Computed values

Within r2SCAN with independent particles and HSE06's gap, at long wavelengths, NbTiSbO6 (P-1, #2) is found to have an independent-particle birefringence Δn in the long-wavelength limit of 0.096 and an index of refraction n(λ → ∞) at the independent-particle level of 2.34.

Ruddlesden–Popper SnCs2I4 was studied in r2SCAN+rVV10 with independent particles and HSE06's gap, at long wavelengths, where its independent-particle birefringence Δn in the long-wavelength limit equals 0.463 and its index of refraction n(λ → ∞) at the independent-particle level equals 2.38.

BaCuScTe3 (Cmcm) was studied in r2SCAN+rVV10 with independent particles and HSE06's gap, at long wavelengths, where its independent-particle birefringence Δn in the long-wavelength limit equals 0.201 and its index of refraction n(λ → ∞) at the independent-particle level equals 3.00.

SbSeBr (P3m1) was studied in r2SCAN+rVV10 with independent particles and r2SCAN+rVV10's gap, at long wavelengths, where its independent-particle birefringence Δn in the long-wavelength limit equals 0.290 and its index of refraction n(λ → ∞) at the independent-particle level equals 3.30.

MgSnP2 (I-42d) was studied in r2SCAN+rVV10 with independent particles and r2SCAN+rVV10's gap, at long wavelengths, where its independent-particle birefringence Δn in the long-wavelength limit equals 0.037 and its index of refraction n(λ → ∞) at the independent-particle level equals 2.95.

Within r2SCAN with independent particles and r2SCAN's gap, at long wavelengths, MgBaSbH (P4/nmm, #129) is found to have an independent-particle birefringence Δn in the long-wavelength limit of 0.033 and an index of refraction n(λ → ∞) at the independent-particle level of 2.85.

SrSbSe2F (P2_1/c, #14) was studied in r2SCAN+rVV10 with independent particles and HSE06's gap, at long wavelengths, where its independent-particle birefringence Δn in the long-wavelength limit equals 0.700 and its index of refraction n(λ → ∞) at the independent-particle level equals 2.99.

Within r2SCAN+rVV10 with independent particles and HSE06's gap, at long wavelengths, SnSb2Te4 (R-3m, #166) is found to have an independent-particle birefringence Δn in the long-wavelength limit of 0.466 and an index of refraction n(λ → ∞) at the independent-particle level of 6.46.

Within r2SCAN+rVV10 with independent particles and r2SCAN+rVV10's gap, at long wavelengths, BiSI (P3m1) is found to have an independent-particle birefringence Δn in the long-wavelength limit of 0.244 and an index of refraction n(λ → ∞) at the independent-particle level of 3.10.

ZnGeP2S6 (R3, #146) was studied in r2SCAN with independent particles and HSE06's gap, at long wavelengths, where its independent-particle birefringence Δn in the long-wavelength limit equals 0.387 and its index of refraction n(λ → ∞) at the independent-particle level equals 2.61.

Within r2SCAN+rVV10 with independent particles and HSE06's gap, at long wavelengths, AsTeI (R3m, #160) is found to have an independent-particle birefringence Δn in the long-wavelength limit of 0.483 and an index of refraction n(λ → ∞) at the independent-particle level of 3.86.

CdMgSi2Se6 (C2, #5) was studied in r2SCAN with independent particles and HSE06's gap, at long wavelengths, where its independent-particle birefringence Δn in the long-wavelength limit equals 0.091 and its index of refraction n(λ → ∞) at the independent-particle level equals 2.34.

Sn2OF2 (C2/m) was studied in r2SCAN+rVV10 with independent particles and HSE06's gap, at long wavelengths, where its independent-particle birefringence Δn in the long-wavelength limit equals 0.187 and its index of refraction n(λ → ∞) at the independent-particle level equals 2.12.

Within r2SCAN+rVV10 with independent particles and HSE06's gap, at long wavelengths, chalcopyrite SnZnAs2 (I-42d, #122) is found to have an independent-particle birefringence Δn in the long-wavelength limit of 0.028 and an index of refraction n(λ → ∞) at the independent-particle level of 3.52.

Within r2SCAN+rVV10 with independent particles and r2SCAN+rVV10's gap, at long wavelengths, BiSeI (Pnma, #62) is found to have an independent-particle birefringence Δn in the long-wavelength limit of 0.365 and an index of refraction n(λ → ∞) at the independent-particle level of 3.25.

Zn2MoO7Te (P2_1, #4) was studied in r2SCAN with independent particles and HSE06's gap, at long wavelengths, where its independent-particle birefringence Δn in the long-wavelength limit equals 0.025 and its index of refraction n(λ → ∞) at the independent-particle level equals 2.00.

rubidium tin oxide (Rb2SnO2) (P2_12_12_1, #19) was studied in r2SCAN+rVV10 with independent particles and HSE06's gap, at long wavelengths, where its independent-particle birefringence Δn in the long-wavelength limit equals 0.063 and its index of refraction n(λ → ∞) at the independent-particle level equals 1.92.

Within r2SCAN with independent particles and HSE06's gap, at long wavelengths, β-Al2TiO5 (Cmcm) is found to have an independent-particle birefringence Δn in the long-wavelength limit of 0.102 and an index of refraction n(λ → ∞) at the independent-particle level of 1.91. In the lab, it shows a refractive index of 2.025 (at 589 nm, least principal value).

Within r2SCAN+rVV10 with independent particles and HSE06's gap, at long wavelengths, HgTeO4 (P2/c, #13) is found to have an independent-particle birefringence Δn in the long-wavelength limit of 0.130 and an index of refraction n(λ → ∞) at the independent-particle level of 2.06.

Cs2S2 (Immm) was studied in r2SCAN+rVV10 with independent particles and HSE06's gap, at long wavelengths, where its independent-particle birefringence Δn in the long-wavelength limit equals 0.171 and its index of refraction n(λ → ∞) at the independent-particle level equals 1.80.

Within r2SCAN+rVV10 with independent particles and r2SCAN+rVV10's gap, at long wavelengths, magnesium indium tin phosphide (MgIn2SnP4) (I-42m, #121) is found to have an independent-particle birefringence Δn in the long-wavelength limit of 0.018 and an index of refraction n(λ → ∞) at the independent-particle level of 3.04.

Within r2SCAN+rVV10 with independent particles and HSE06's gap, at long wavelengths, SbPO4 (P2_1/m, #11) is found to have an independent-particle birefringence Δn in the long-wavelength limit of 0.108 and an index of refraction n(λ → ∞) at the independent-particle level of 1.86.

RbCuZnI6 (P2) was studied in r2SCAN+rVV10 with independent particles and HSE06's gap, at long wavelengths, where its independent-particle birefringence Δn in the long-wavelength limit equals 1.548 and its index of refraction n(λ → ∞) at the independent-particle level equals 2.55.

calcium zinc molybdenum nitride (Ca2ZnMoN4) (I-4, #82) was studied in r2SCAN with independent particles and HSE06's gap, at long wavelengths, where its independent-particle birefringence Δn in the long-wavelength limit equals 0.021 and its index of refraction n(λ → ∞) at the independent-particle level equals 2.40.